Simulation summary

When Bi substituting for Ga in alpha-Ga2O3 (R-3c) (1 in 16) is calculated with HSE, the energy of substitution is 4.26 eV.
When the (100) facet of BaNiSi (P4/nmm, no. 129) (4.0 Å thick) is calculated with HSE (remark: doubtful: it includes the strain energy of another functional's geometry), the surface formation energy is 0.77 J m⁻².
When neutral H in an interstitial position in MgCdZn4S6 (P3m1, no. 156) (36-atom supercell) is calculated with HSE, the theoretical maximum gap around the Fermi energy is 2.448 eV and the theoretical E_gap (HOMO-LUMO) is 0.000 eV.
When substitutional Sc on the Y site (15-fold site) in Y5As3 (P63/mcm, no. 193) (substituted fraction x = 1/20) is calculated with GGA-PBEsol, the energy of substitution is 0.30 eV.
We ran rMS-RPBEl on substitutional Bi on the As site (4-fold site) in Ca2MgRh4As3 (P-4m2, no. 115) (substituted fraction x = 1/12) and found that its near-Fermi-level density of states (DOS, window half-width ≈ 0.4 eV) is 0.440 states/eV per atom.
When the (110) facet of RuPt5 (P4/mmm, no. 123) (7.7 Å thick) is calculated with r2SCAN+SOC, the surface formation energy is 2.24 J m⁻².
When As substituting for Se (site 1 of 4) in MgCd3Se2Te2 (P3m1) (1 in 12) is calculated with MACE-MPA-0+D3(BJ) (machine-learned potential), the energy of substitution is 1.30 eV.
When PuBr3-type NdBr3 is calculated with rVV10+SOC, the net spin moment is 0.74 Bohr magnetons per atom.
When the (010) facet of SrAuSbTe3 (P21/m, no. 11) (8.8 Å thick) is calculated with HSE, the average nearest-neighbor distance is 2.826 Å, the z_max − z_min of the slab's atomic positions is 7.879 Å and the minimum interatomic distance is 2.634 Å.
We ran TPSS on ZrMoCN (P3) and found that its near-Fermi-level density of states (DOS, window half-width ≈ 0.4 eV) is 0.463 states/eV per atom.
We ran PET-MAD-S 1.6 (machine-learned potential) on the (100) facet of RbNaO (P4/nmm, no. 129) (4.0 Å thick) and found that its surface formation energy is 0.22 J m⁻².
When the (100) facet of Mg3S2Se (Immm, no. 71) (5.6 Å thick) is calculated with r²SCAN, the surface formation energy is 1.09 J m⁻².
We ran r²SCAN on the (100) facet of Ag2InGaTe4 (I-42m, no. 121) (9.4 Å thick) and found that its electron affinity χ is 4.18 eV.
We ran HSE on the (110) facet of FeCo5Ga4 (P4/mmm, no. 123) (6.0 Å thick) and found that its net spin moment is 1.05 Bohr magnetons per atom.
When Hf2Co3Si4 (P21/c, no. 14) is calculated with MACE-MPA-0 (machine-learned potential), the volume is 13.2 Å3/atom.
When a neutral Pd vacancy (12-fold site) in CoPd5As (P4/mmm, no. 123) (28-atom supercell) is calculated with r²SCAN (remark: doubtful), the near-Fermi-level density of states (DOS, window half-width ≈ 0.4 eV) is 0.427 states/eV per atom and the spin polarization near the Fermi level is -2.80 %.